- beta-silicon nitride (space group P63/m, No. 176), interstitial C atom (C(i)), net charge +4 e: r2SCAN q_Bader(N) averaged over 4 atoms 3.0 Å from the defect center -2.29 e
- wurtzite aluminum nitride (space group P63mc, No. 186), interstitial N (N(i)), charge +3, atom: N with 1 N at 1.14 Å, part of the defect: r2SCAN ground-state partial charge on nitrogen from Bader analysis -0.18 e
- α-cristobalite SiO2(101) surface with 2.4 OSi(CH3)3 and 2.4 OH groups per nm², N atom (in a molecule with no bond to the surface; bonded to 2 H and C; accepting an H bond from O, donating 2 H bonds to O) of intact adsorbed aniline, adsorbate coverage of 0.61 per nm²: r2SCAN on r2SCAN+rVV10 geometries (remark: one of several forms of this termination) Bader effective charge of nitrogen in the ground state -1.29 e, q_Bader(N) with the core hole (hole charge included) -1.27 e, number of electrons gained by the adsorbate on core-hole formation from Bader analysis, which overestimates the charge transfer 0.13